Calculations on the initial uptake of HfI4 after the inhibitor trimethoxy(propyl)silane (100 Pa; a full layer wherever it stays) on clean Ru(0001) compared with amorphous HfO2 with an OH density of 6.7 nm⁻² (at 10 Pa precursor) with transition-state theory on r2SCAN+rVV10 (no better than guessing on published processes) (remark: this method missed its lab check on sticking probabilities; first steps on ideal surfaces, not a film's selectivity; one patch of a glass that a learned potential made; this approach missed its lab check on selectivity; uptake on Ru(0001) is rough) yield a decadic logarithm of the uptake rate ratio r(Ru(0001))/r(HfO2) at 150 °C of 7.7.